DFT results

Within BEEF-vdW, O substituting for N (site 3 of 3) in Hf6TiC4N3 (space group R3m) (1 in 12) (remark: doubtful) is found to have a density of states within about 0.4 eV of the Fermi level of 0.238 states/eV per atom.
Within r²SCAN-L, an As-on-Se substitution in orthorhombic Mo3S6Se2V (space group Imm2) (1-in-4 replacement) is found to have a density of states within about 0.4 eV of the Fermi level of 0.487 states/eV per atom.
Within AM05, trigonal AlPd4ZnZr2 (space group P-3m1) is found to have a density of states within about 0.4 eV of the Fermi level of 0.589 states/eV per atom.
Within rMS-RPBEl, a neutral Pt interstitial in trigonal HfNbPtS6 (space group P3m1) (supercell of 36 atoms) is found to have a density of states within about 0.4 eV of the Fermi level of 0.259 states/eV per atom.
A neutral interstitial H atom in tetragonal Cu4PdPt4 (space group I4/mmm) (supercell of 27 atoms) was studied in DFT (PBEsol), where its density of states within about 0.4 eV of the Fermi level equals 0.751 states/eV per atom.
Neutral antisite Mg on the Ag sublattice in rhombohedral AgBaGaMg (space group R3m) (supercell of 32 atoms) was studied in HISS, where its density of states within about 0.4 eV of the Fermi level equals 0.511 states/eV per atom.
Within r2SCAN meta-GGA, tetragonal SiTiZr (space group P4/nmm) is found to have a density of states within about 0.4 eV of the Fermi level of 0.780 states/eV per atom.
cubic Fe7InN2 (space group Fm-3m) was studied in LAK, where its density of states within about 0.4 eV of the Fermi level equals 0.607 states/eV per atom, its spin polarisation near the Fermi level equals -71.02 % and its largest spin moment on one atom equals 3.146 μB.
Within r²SCAN+rVV10, LaCoC (space group P42/mmc) is found to have a density of states within about 0.4 eV of the Fermi level of 0.655 states/eV per atom.
Within r2SCAN meta-GGA, a Pd-on-Co substitution in cubic CoGaMn2 (space group F-43m) (1-in-8 replacement) is found to have a density of states within about 0.4 eV of the Fermi level of 0.363 states/eV per atom, a spin polarisation near the Fermi level of 9.82 %, a net spin moment of the cell of 65 μB and a largest spin moment on one atom of 3.762 μB.
Within DFT (PBEsol), a neutral vacancy on the Co sublattice in orthorhombic CoNiPt2 (space group Pmm2) (supercell of 32 atoms) is found to have a density of states within about 0.4 eV of the Fermi level of 1.295 states/eV per atom, a spin polarisation near the Fermi level of -42.51 %, a net spin moment of the cell of 24.64 μB and a largest spin moment on one atom of 1.965 μB.
Within r2SCAN meta-GGA, a neutral vacancy on the F sublattice (next to 1 Al and 1 Co) in trigonal Al2CoF9 (space group P-3m1) (supercell of 36 atoms) is found to have a density of states within about 0.4 eV of the Fermi level of 0.134 states/eV per atom, a spin polarisation near the Fermi level of -100 %, a net spin moment of the cell of 11 μB and a largest spin moment on one atom of 3.139 μB.
rhombohedral BiLaSbY (space group R3m) was studied in r²SCAN+SOC, where its density of states within about 0.4 eV of the Fermi level equals 0.160 states/eV per atom.
Within MS-B86bl, neutral antisite Mo on the Ir sublattice in cubic IrMoTiZr (space group F-43m) (supercell of 32 atoms) is found to have a density of states within about 0.4 eV of the Fermi level of 0.764 states/eV per atom.
Within HSE06 hybrid DFT, orthorhombic Au4In3Sb (space group Pmm2) is found to have a density of states within about 0.4 eV of the Fermi level of 0.295 states/eV per atom.
tetragonal Pd5Ti3 (space group P4/mmm) was studied in OFR2, where its density of states within about 0.4 eV of the Fermi level equals 0.732 states/eV per atom.